{"formula": "pristine Ru(0001)", "case": "reaction C2H3O2* + H2O → AcOH + OH* at a full inhibitor layer of acetic acid (bound by AcOH → C2H3O2* + ½ H2; 7.6 per nm²), surface cell area 1.57 nm²", "xc": "r2SCAN+rVV10", "remark": "this method missed its lab check on layers' densities and losses; includes a rearrangement of the surface", "activation energy from the adsorbed state [eV]": 1.33}
{"formula": "amorphous Al2O3 film surface with an areal OH density of 7.2/nm²", "case": "reaction OH* + EtSH → SEt* + H2O (EtSH = ethanethiol), surface cell area 1.11 nm²", "xc": "rev-vdW-DF2//r2SCAN+rVV10", "remark": "r2SCAN+rVV10 missed its lab check on barriers; an unconfirmed saddle; one patch of a glass that a learned potential made; other bonds change too; the slab has a lower form", "activation energy from the adsorbed state [eV]": 0.75, "ETS relative to the separated reactants [eV]": -0.02}
{"formula": "Cl-terminated Si(111) with one Cl per top-layer Si atom", "case": "etch step (*Si)2SiCl2 + HCl(g) → (*Si)SiCl3 + *SiH (HCl breaking the Si-Si back bond; once the site has reacted with 1 HCl), 1.15 nm² supercell", "xc": "r2SCAN+rVV10", "remark": "this method missed its lab check on barriers; includes the strain of a crowded layer", "activation barrier relative to the adsorbed state [eV]": 2.73, "transition state energy with respect to the separated reactants [eV]": 2.57, "reverse barrier [eV]": 2.46, "overall activation barrier (maximum energy increase from any state to a subsequent one) [eV]": 2.73}
{"formula": "clean m-HfO2(-111)", "case": "ligand transfer O* + SF4 → O-SF3* + F*, which hands F to a top Hf atom (originally bonded to 6 O), 1.31 nm² supercell", "xc": "r2SCAN+rVV10", "remark": "not checked against measurements; a lower path may exist; no saddle was found", "activation energy referenced to the starting configuration of the path [eV]": 0.00}
{"formula": "α-cristobalite SiO2(101) with 4.9 single silanols per nm²", "case": "reaction O-AlMe(OiPr)* → O-AlHMe* + Me2C=O (β-hydride elimination; following O-H* + AlMe2(OiPr) → O-AlMe(OiPr)* + CH4; the grafted Al is bonded to one O and one OH of the surface), 1.63 nm² cell", "xc": "RPBE//r2SCAN+rVV10", "remark": "not checked against measurements; a higher saddle may lie on the way", "activation energy barrier (Ea) [eV]": 2.11, "backward barrier from the adsorbed products [eV]": 0.57, "Ea,overall incl. desorption (largest energy increase from any state to a later one) [eV]": 2.11}
{"formula": "Si0.5Ge0.5(100)-(2×1), with one H on each dimer atom", "case": "etch step (*Ge)2(*SiH)GeH + HF(g) + H2O(g) → (*Ge)2(*SiH)GeF + H2(g) + H2O(g) (HF replacing H, with H2O as the proton's relay), 1.22 nm² cell", "xc": "ωB97M-V//r2SCAN+rVV10 with a CCSD(T) cluster correction", "remark": "r2SCAN+rVV10 missed its lab check on barriers; one random arrangement of the alloy", "activation barrier relative to the adsorbed state [eV]": 1.98, "transition state energy with respect to the separated reactants [eV]": 1.31, "backward barrier from the adsorbed product state [eV]": 2.04, "Ea,overall (largest rise from any state to a later one, incl. desorption) [eV]": 1.98}
{"formula": "otherwise H-covered AlN(0001)", "case": "reaction Mg(C5H5)2(g) + NH2* → NH(MgC5H5)* + C5H6(g) (exchange with a surface group; the two bonds swap partners) at a surface Al atom, H on three top atoms in four, a neighbouring Al bears H, 1.00 nm² cell", "xc": "HSE06-D3(BJ)//r2SCAN+rVV10", "remark": "not checked against measurements; the surface rearranged as it relaxed", "activation barrier relative to an intermediate [eV]": 1.91, "ETS relative to separated reactants [eV]": 0.02, "reverse barrier from an intermediate [eV]": 1.59}
{"formula": "β-Si3N4(0001) with 6.0 NH2 and 6.0 NH per nm²", "case": "etch step (*N)ZrF3 + H2O(g) → *NH + ZrF3(OH)(g) (H2O breaking the last Zr-N back bond; once the site has reacted with 2 HF; Zr in place of the reacting Si atom; the site also has a dative bond to *NH2), 1.50 nm² cell", "xc": "RPBE//r2SCAN+rVV10", "remark": "r2SCAN+rVV10 missed its lab check on barriers", "activation barrier relative to the adsorbed reactants [eV]": 0.73, "TS energy relative to isolated reactants [eV]": 0.70, "backward barrier from the surface-bound products [eV]": 1.06, "effective activation energy Ea,eff (largest rise from any state to any subsequent state, desorption included) [eV]": 0.73}